Computed values

Si$_{0.5}$Ge$_{0.5}$(100) dimer row with OH on Si and H on Ge in every dimer, alternating side to side, band of the antisymmetric Si-C stretch of CH3 bonded to Si (mixed with the rock of CH3 bonded to Si; 2 modes per cell) at the reacting site after the step O-H* + SiMe3(NMe2) → O-SiMe3* + HNMe2, 1.2 nm² surface cell by DFT (PBEsol) (remark: one random arrangement of the alloy; the product may have lower forms) -> ⟨d⟩ of the stretching bonds 1.869 Å
fluorinated monoclinic HfO2(001), with 7.6 bridging F per nm², Cl atom (bonded to Al) of intact adsorbed AlCl3, coverage 0.95 per nm² by r²SCAN ΔSCF on r²SCAN+rVV10 geometries (remark: not checked against measurements; one of several forms of this termination; the surface is metastable, as it has a lower form) -> Cl 2p3/2 binding energy shift relative to Cl bonded to Al in gas-phase AlCl$_{3}$ -2.00 eV, Cl 2p3/2 BE shift, initial-state part (reference: Cl bonded to Al in gas-phase AlCl$_{3}$) -0.99 eV, Cl 2p3/2 core-level shift minus its initial-state part, relative to Cl bonded to Al in gas-phase AlCl$_{3}$ -1.01 eV
SiH$_{3}$Br* → SiH$_{3}$* + Br* step on ZrSi$_{2}$(021) with Si termination and axes c < a < b by r²SCAN+rVV10//rev-vdW-DF2 (remark: not checked against measurements) -> energy of reaction with all species adsorbed separately -1.84 eV
aqueous cleavage of the Si-N bond of SiH(OH)$_{2}$-NHSiH$_{3}$ (a cluster model of silicon nitride) by the HO$_{2}$⁻ anion with its O-O bond intact, extra explicit waters: 3, etchant: 1 M, mechanism: associative by DLPNO-CCSD(T)/CBS//B3LYP-D4 plus ωB97M-V/SMD solvation (remark: this method missed its lab check; ωB97M-V's Si-N barriers are far below those from measured etch rates) -> Δ‡G at 25 °C (greatest increase from the reactants or any preceding local minimum) 35.2 kJ mol⁻¹, per-bond log10 TST rate (rate in s⁻¹) for 1 M etchant at T = 25 °C 6.6
diamond cubic Si (space group #227), nearest-neighbor Sn$_{Si}$–Te$_{Si}$ pair, defect charge +1, electron spin 1/2, point symmetry close to C_3v by PBEsol on HSE06 geometries (remark: probably depends on the cell's size) -> net unpaired spin on all silicon atoms combined 0.94 electrons, net unpaired spin on all tin atoms combined 0.04 electrons, net unpaired spin on all tellurium atoms combined 0.02 electrons
pristine β-Ga$_{2}$O$_{3}$(010), band of the antisymmetric C-H stretch of CH3 bonded to N (mixed with the C-H stretch of CH3 bonded to Si; the lower in wavenumber of 2 such; 2 modes per cell) at the reacting site after the step SiMe3(NMe2) → SiMe3* + NMe2*, 1.4 nm² surface cell by r²SCAN+rVV10 (remark: such values missed their lab check in r2SCAN+rVV10; the product may have lower forms) -> min. harmonic freq. in the band 3053 cm^-1, harmonic wavenumber of the highest mode in the band 3069 cm^-1
clean Cu(100), C atom (bonded to 3 H and Si; one of 3 alike) of intact adsorbed SiMe3Cl, adsorbate coverage of 0.99 per nm² by PBEsol ΔSCF on r²SCAN+rVV10 geometries (remark: not checked against measurements; the hole is probably overscreened in this small cell) -> C 1s core-level shift relative to C bonded to 3 H and Si in gas-phase SiMe3Cl (adsorbate-free surface's work function added) -1.03 eV
(La, Sc) co-doped Ruddlesden-Popper Sr$_{4}$Ti$_{3}$O$_{10}$ (2 La on Sr sites and 2 Sc on Ti sites per 2 formula units), lowest-energy configuration found, zero stress, space group P1 by DD-PBE0 on r²SCAN+rVV10 geometries (remark: not checked against measurements; the Ruddlesden-Popper cell can't hold tilts that may lower it) -> calculated energy band gap 3.80 eV
reaction of HF$_{2}$⁻ with Ge(OGeH$_{3}$)$_{2}$(GeH$_{3}$)-GeH$_{3}$ in water breaking the Ge-Ge bond (cluster model of Ge under native GeOx), adduct-free direct pathway, 1 M etchant, 3 added explicit waters by LC-ωPBE-D3(BJ)/SMD//B3LYP-D4 (remark: this method missed its lab check; no saddle was found, so a constrained structure stands in for it) -> G(TS1) − G(separated reactants) for Ge-F formation and Ge-Ge cleavage at 25 °C 133.9 kJ mol⁻¹
subsurface interstitial H under the ferromagnetic Co(0001) surface, 2.1 × 10¹⁴ H atoms/cm², most stable position in the 2.15–4.3 Å depth range by r²SCAN+rVV10 on rescaled rev-vdW-DF2 geometries -> energy change per hydrogen atom absorbed from H$_{2}$ gas (negative if energy is released) 0.10 eV
amorphous Ga-Zn oxide (Ga:Zn = 2:1), Ga atom (with a share of the trapped electrons; neighbours O at 1.88, 1.93 and 1.95 Å; nearest metal Zn at 2.42 Å; 2.78 Å from the defect) at interstitial H (charge -1; as a hydroxyl; nearest metals Ga at 2.4 Å, Ga at 2.6 Å, Ga at 2.8 Å, Ga at 2.9 Å and Ga at 3.1 Å) by HSE06 on r²SCAN geometries (remark: such values missed their lab check; a learned potential made the glass; metals trap two of the electrons) -> ⁷¹Ga quadrupole coupling C_Q (eQV_zz/h) -25.3 MHz, asymmetry parameter η of the electric field gradient tensor 0.20
β-Si3N4 (space group P63/m), Al on Si's site next to Ti on Si's site, charge 0, spin 1/2, about C1 symmetry, nucleus: Al with 4 N at 1.81 to 1.90 Å, part of the defect, 1.9 Å from the atom with the most spin by DD-PBE0 on HSE06 geometries -> ²⁷Al quadrupolar coupling constant 7.83 MHz, Voronoi spin population of the atom -0.002 electrons
polar orthorhombic (Pca21) Hf$_{0.5}$Zr$_{0.5}$O$_{2}$ with Y on 12.5% of the cation sites and compensating vacancies on 3.12% of the O sites, film constrained in plane to the (111) net of the polar phase, biaxially strained by +2%, own lowest-energy orientation, alloy modeled by one Hf$_{14}$Zr$_{14}$Y$_{4}$O$_{62}$ SQS by r²SCAN+rVV10 (remark: not checked against measurements; the best-oriented polar phase is strongly distorted) -> shortest lattice parameter of the pseudocubic cell 5.124 Å, intermediate pseudocubic lattice parameter 5.151 Å, length of the longest pseudocubic cell edge 5.278 Å
A-type La$_{2}$O$_{3}$, nearest-neighbor N$_{O}$–N$_{O}$ pair, charge -1, spin 1/2, on the O site with 6 La at a mean 2.73 Å and the O site with 4 La at a mean 2.39 Å, about Cs symmetry, nucleus: La with 2 N at 2.34 to 2.78 Å and 5 O at 2.37 to 2.83 Å, 2.78 Å from the atom with the most spin, mean of 2 alike by r²SCAN on HSE06 geometries (remark: this charge is never the stable one) -> Voronoi spin population of the atom 0.007 electrons
Ge(111):H (1 H per top Ge), etch step (*Ge)2GeF2 + H2O(g) → (*Ge)GeF2(OH) + *GeH (H2O breaking the Ge-Ge back bond; once the site has reacted with 1 HF), cell area 1.25 nm² by HSE06-D3(BJ)//r²SCAN+rVV10 (remark: r2SCAN+rVV10 missed its lab check on barriers) -> forward barrier from the adsorbed state 1.62 eV, ΔE$_{TS}$ vs. isolated reactants 1.32 eV, ΔE‡_rev 1.03 eV
gaseous hfac, name: the neutral radical of the hexafluoroacetylacetonato ligand by G0W0@ωB97X-D3(BJ)//ωB97X-D3(BJ) (remark: not checked against measurements) -> binding energy of occupied level 25, counted from the highest, with levels of like energy grouped 34.0 eV, binding energy of occupied level 26, counted from the highest, with levels of like energy grouped 38.8 eV
bare, unpassivated (111) Cu$_{2}$O, surface Cu atom (bonded to O, and to Zn of the adsorbate; 1.2 Å below the adsorbate-free surface's top heavy atom) beside reacted ZnEt2 (split into C2H5Zn (on Cu and O) and C2H5O (with O from the slab, with no bond to the surface)), adsorbate coverage of 0.81 per nm² by r²SCAN ΔSCF on r²SCAN+rVV10 geometries (remark: its lab check passed, but had no case like this; another termination may be more stable; the surface is metastable, as it has a lower form; includes a rearrangement of the slab; its calibration, in a metal, may not carry over; other products may be lower; less sure for a transition metal in a compound) -> Cu 2p3/2 binding energy (referenced to the vacuum level of the adsorbate-free surface, calibrated to one measured line) 937.89 eV
SiO$_{2}$(101) (α-cristobalite, 4.9 single silanols/nm²), reaction O-AlEt2* + N2O → O-AlEt(OEt)* + N2 (oxidant's insertion; following O-H* + AlEt3 → O-AlEt2* + C2H6; the grafted Al is bonded to one O and one OH of the surface), cell area 1.63 nm² by transition-state theory on HSE06-D3(BJ)//r²SCAN+rVV10 (remark: not checked against measurements) -> log10(r/s⁻¹) per free site from the gas at 1 Torr and 100 °C -18.7, log10(r/s⁻¹) per free site from the gas at 1 Torr and 200 °C -14.2, log10(r/s⁻¹) per free site from the gas at 1 Torr and 300 °C -11.3, log10(r/s⁻¹) per free site from the gas at 1 Torr and 400 °C -9.2, log10(k/s⁻¹) from the adsorbed state at 100 °C -11.7, log10(k/s⁻¹) from the adsorbed state at 200 °C -6.6
H/Ge(001)-(2×1), reaction GeH3SiH3(g) + H* → GeH3* + SiH4(g) (exchange with a surface group; the two bonds swap partners) at a surface Sn atom next to Ge, 2.56 nm² supercell by rev-vdW-DF2//r²SCAN+rVV10 (remark: not checked against measurements) -> energy of adsorption before reaction, with negative values for bound states -0.31 eV, reaction energy from separated reactants to separated products, best site found -0.55 eV
a parallel bilayer of MgCl2 on HfS2 in AbC AbC stacking, sites lettered from the bottom, anions in capitals, strained to a common lattice by rev-vdW-DF2 (remark: not checked against measurements) -> valence band maximum with respect to the top-surface vacuum level -6.432 eV, CBM vs. vacuum (top surface) -5.234 eV
substitutional yttrium on an zirconium site in a-Zr$_{41}$Si$_{11}$N$_{48}$, site-averaged by PBEsol on r²SCAN geometries (remark: not checked against measurements; a learned potential made the glass; some hops don't start from their lowest state; sites were chosen for an easy hop of the host's atom) -> activation barrier for a jump into an adjacent vacant Zr site 1.45 eV
F/Al(100) at a coverage of 9.4 atoms/nm², recoil ejection of F from the surface, T = 0 K, cell area A = 1.27 nm², E$_{recoil}$ = 8.417 eV, outward and ⊥ surface, outermost F bound to 1 surface Al, single trajectory by r²SCAN molecular dynamics -> pull-back force on F at 6.05 fs 4.47 eV/Å, pull-back force on F at 13.16 fs 3.78 eV/Å, pull-back force on F at 20.34 fs 2.96 eV/Å, pull-back force on F at 31.04 fs 1.56 eV/Å, pull-back force on F at 44.13 fs 0.65 eV/Å
the reaction CH3CH(CH3)OH* → CH3C(CH3)OH* + H* on Ru(0001) precovered with 1.9 (Cp) per nm², 1.59 nm² cell by r²SCAN+rVV10//rev-vdW-DF2 (remark: the same calculation in rev-vdW-DF2 missed its lab check on clean surfaces' barriers) -> activation barrier relative to the adsorbed reactant 0.95 eV
reaction Hf(CH3O)(MeCp)2* → Hf(MeCp)2* + CH3O* on Si-terminated HfSi(210) (axes b < c < a) by harmonic transition-state theory on rev-vdW-DF2 (remark: this method missed its lab check on barriers) -> log₁₀ of the forward rate constant k$_{f}$ (s⁻¹) at 200 °C 0.6, log₁₀ of the forward rate constant k$_{f}$ (s⁻¹) at 300 °C 2.8, log₁₀ of the forward rate constant k$_{f}$ (s⁻¹) at 400 °C 4.4, log10 k$_{b}$ (s⁻¹ per site, unit coverages) at 300 °C 8.4
clean alpha-Al$_{2}$O$_{3}$ (1$\bar{1}$02), ordered monolayer of the carboxylic acid C11H5F17O2 (R-COOH → RCOO* + H*, R = 1H,1H,2H,2H-perfluorodecyl, H* on a surface anion), surface density 3.08 molecules per nm², 3 in each cell by rev-vdW-DF2 -> number of gauche dihedrals in the tail chains 1 per cell, average number of bonds between adsorbate and surface, N$_{b}$ 2 per molecule, average O–Al bond length (molecule–surface) 1.92 Å
amorphous In-Ga-Zn oxide (In:Ga:Zn = 5:1:6), O atom (bonded to 3 In and 1 Zn; 3.14 Å from the defect) at an O vacancy holding one H (charge +1; as H on metal; the missing O was bonded to 2 In and 2 Zn; nearest metals Zn at 2.0 Å, In at 2.1 Å, In at 2.1 Å, Ga at 3.7 Å and Ga at 3.7 Å) by r2SCAN meta-GGA (remark: not checked against measurements; a learned potential made the glass; includes a lasting rearrangement of the glass; without the cell's charged background, about 0.2 eV higher per unit of positive charge; with the core hole its sign may differ) -> initial-state O 1s core-level shift (CLS) from the mean O binding energy in the defect-free film 0.31 eV, initial-state O 1s core-level shift (CLS) from the same atom's binding energy in the pristine structure -0.05 eV
hexagonal BN, nearest-neighbor O$_{N}$–v$_{B}$ pair, at the measured lattice, charge 0, spin 1, about C2v symmetry, nucleus: O with 2 B at 1.38 Å, part of the defect, 2.76 Å from the atom with the most spin by HSE06 hybrid DFT -> smallest-magnitude principal value of the ¹⁷O hyperfine tensor -15.1 MHz, principal component of A(¹⁷O) with the second-largest magnitude -15.3 MHz, ¹⁷O principal hyperfine coupling constant (largest in magnitude) -25.2 MHz, core-polarization contribution to the ¹⁷O isotropic hyperfine coupling constant 2.41 MHz
the reaction CH3OH* → CH3O* + H* on Mo(321) precovered with 3.6 N(CH3)2 per nm², 1.11 nm² cell by optB88-vdW//rev-vdW-DF2 (remark: not checked against measurements) -> energy of reaction with all species adsorbed separately -1.82 eV
SiH3SiHSiH3 adsorbed on Si-terminated C54-TiSi2(111) precovered with 3.9 (Cp) per nm², supercell area of 1.82 nm² by r²SCAN+rVV10//rev-vdW-DF2 (remark: the same calculation in rev-vdW-DF2 missed its lab check on clean surfaces; the layer rearranges into a higher form than its reference, and a lower one may exist; the layer has a lower arrangement that the search missed) -> formation energy referenced to gas-phase SiH$_{4}$ and H$_{2}$ 0.84 eV
wurtzite AlN, nearest-neighbor Ge$_{Al}$–v$_{Al}$ pair, charge 0, spin 1, about C1 symmetry, nucleus: Al with 4 N at 1.87 to 1.90 Å, 3.17 Å from the atom with the most spin by DD-PBE0 on HSE06 geometries -> ²⁷Al quadrupolar coupling constant 3.92 MHz, Voronoi spin population of the atom 0.001 electrons
the aqueous oxidation of the Ge-Si bond of Ge(OH)F2-SiH3 (a cluster model of SiGe) by H2O2, 3 further explicit waters, etchant at 1 mol/L, an alternative to the lowest path found, multistep oxidation by LC-ωPBE-D3(BJ)/SMD//B3LYP-D4 (remark: this method missed its lab check; rough, as a constrained structure stands in for a saddle; ωB97M-V's barriers for Ge and SiGe are far above those from measured etch rates) -> Δ‡G at 25 °C (greatest increase from the reactants or any preceding local minimum) 103.1 kJ mol⁻¹
clean ZnO(10$\bar{1}$0) (wurtzite), reaction Hf(NEtMe)4 → Hf(NEtMe)3* + NEtMe* (dissociative adsorption), 1.34 nm² supercell by r²SCAN+rVV10 (remark: this method missed its lab check on barriers; a higher saddle may lie on the way; a lower path may exist; crowded by its periodic images; other bonds change too; the saddle covers only a later part of the step; the saddle covers only part of the step) -> reverse activation energy from an intermediate 0.49 eV